Calculated properties

## ScAu$_2$Cd [Fm-3m]
PBEsol results
computed band gap: 0.00 eV

## K$_2$TlCl$_3$ [Immm], +0.5% biaxial strain in the (100) plane
LDA results
computed band gap: 3.75 eV

## CsLuS$_2$ [P6$_3$/mmc]
DD-RSH-CAM results
computed band gap: 3.69 eV

## MgRh2Ga [Fm-3m]
r2SCAN+SOC results
computed band gap: 0.00 eV

## tetragonal BaO$_2$, -4.5% biaxial strain in the (110) plane
GW (G0W0@HSE06) results
computed band gap: 4.31 eV

## ZrSe$_2$ [R-3m]
rev-vdW-DF2 results
computed band gap: 0.22 eV
experimental value: ZrSe2 (P-3m1): band gap = 1.2 eV

## Rb2NbSeBr3Cl2 [Fmm2]
HISS results
computed band gap: 2.80 eV

## ZnSiN$_2$ [I-42d], +2.4% biaxial strain in the (001) plane, other dimensions held
HSE06 results
computed band gap: 4.35 eV

## Ni4Au [C2/m]
PBEsol+SOC results
computed band gap: 0.00 eV

## SrRu$_2$P$_2$ [I4/mmm]
HISS results
computed band gap: 0.00 eV

## In$_2$Ga$_2$N$_3$As [Pmm2], +3.6% biaxial strain in the (010) plane
HSE06 results
computed band gap: 0.00 eV

## pyrochlore Lu$_2$Zr$_2$O$_7$
revPBE0 results
computed band gap: 4.80 eV